p(2×2) asymmetric-dimer reconstruction of clean Si(100), surface Si atom (bonded to 3 Si, and to Si of the adsorbate; 0.3 Å below the adsorbate-free surface's top heavy atom) beside reacted SiMe2Cl2 (split into C2H6ClSi (on Si) and Cl (on Si)), coverage 0.85 per nm² / PBEsol ΔSCF on r²SCAN+rVV10 geometries (remark: its lab check passed, but had no case like this; other products may be lower) / E_B(Si 2p3/2) (adsorbate-free surface E_vac = 0, calibrated to one experimental line) 104.40 eV / Si 2p3/2 core-level shift with respect to the substrate line 0.06 eV
(101) surface of α-cristobalite SiO2 with a single-silanol density of 4.9 nm⁻², Si atom (in SiH2; bonded to 2 H, and to O and Si of the surface) of reacted SiH2 (turned into H3OSi (with OH from the slab, on Si)), coverage 0.61 per nm² / r²SCAN ΔSCF on r²SCAN+rVV10 geometries (remark: its lab check passed, but had no case like this; other products may be lower) / E_B(Si 2p3/2) (adsorbate-free surface E_vac = 0, calibrated to one experimental line) 106.78 eV / Si 2p3/2 core-level shift with respect to the substrate line -1.86 eV / initial-state component of the Si 2p3/2 binding energy shift with respect to the substrate line -1.47 eV / final-state (screening) contribution to the Si 2p3/2 binding energy shift from the substrate line -0.39 eV
clean (010)-oriented NiSi surface (Pnma convention, b shorter than a and c), surface Si atom (bonded to 6 Ni, and to Ti of the adsorbate; 1.4 Å below the adsorbate-free surface's top heavy atom) beside reacted TiCl4 (split into Cl3Ti (on Ni and Si) and Cl (on Si)), coverage 0.89 per nm² / RPBE ΔSCF on r²SCAN+rVV10 geometries (remark: its lab check passed, but had no case like this; the thin slab distorts; the surface is metastable, as it has a lower form; other products may be lower) / binding energy of the Si 2p3/2 photoemission line (zero at the Fermi level, calibrated using one measured line) 99.44 eV / Si 2p3/2 core-level shift with respect to the substrate line -0.24 eV